According to PBEsol ΔSCF on r2SCAN geometries, antisite Si on the N sublattice (Si_N) in β-Si3N4 (charge -1, on the N site with 3 Si at 1.73 to 1.74 Å, atom: Si with 3 Si at 2.12 to 2.17 Å, part of the defect) (remark: such values missed their lab check; the frozen core may make Si's shifts 10 to 20% too large) has a Si 2p core-level binding energy shift from the defect-free crystal of -4.84 eV.

According to r2SCAN+rVV10, the reaction Si-N + HBr → Si-Br + H-N of one molecule with one Si-N bond in glassy Si2N2O (at one 1.87 Å bond picked for a low product, with the attacked Si bonded to 1 O and 3 N, and the leaving N to 3 Si at angles of 89° and 153° to the bond, with the molecule beside it, before it reacts) (remark: a learned potential made the glass) has a Bader charge on the attacked Si atom of 3.10 e, a Bader effective charge of the departing N atom of -2.27 e, a Bader charge on the Br atom of the molecule of -0.15 e and an AIM charge on the hydrogen atom being transferred of 0.13 e.